DFT results

When SbBN2 [R3m] ((0001) biaxial strain, ε = -2.4%) is calculated with LDA, the V/N is 10.1 A^3/atom.